DFT results

IrPTe (P213); r2SCAN+rVV10; V/N 18.4 Å³/atom
Ta₂InBa₄TlO₁₂ (No. 148); HSE06; theoretical electronic band gap 4.64 eV
CuLuI₄ (No. 7), (021) surface; r²SCAN; surface energy σ 0.08 J m⁻²
IrCuTe₂ (No. 58), (101) surface; r2SCAN+rVV10; surface energy σ 0.70 J m⁻²
MnCa₃N₃ (No. 167); r²SCAN; net magnetization 0.29 μB per atom
Ti₄Ge₃ (No. 220), (211) surface; r²SCAN; surface energy σ 1.95 J m⁻²
BSe (No. 164); HSE06+D3; theoretical minimum direct band gap 3.91 eV; theoretical band gap in the presence of spin-orbit coupling 2.47 eV; theoretical density 4.78 g/cc; E_compound − E_competing phases 15 meV/atom
Cu12Cd6Si5As2Te11S12 (P1); r2SCANh; theoretical electronic band gap 0.53 eV
Sn₇Zr₂₄TeO₆₄ (No. 215); HSE06; theoretical band gap in the presence of spin-orbit coupling 3.76 eV
PbSrSe₂ (No. 166); r2SCAN+rVV10; bulk modulus 50 GPa
Zn6Sc5N9 (R-3m), neutral N vacancy; r²SCAN; ΔM_tot per vacancy 0.67 Bohr magnetons
AlSc₂N (No. 194); r²SCAN; theoretical density 3.38 g/cc; atomization energy per atom 5.28 eV atom⁻¹; total density of states (TDOS) at EF 0.423 per eV per atom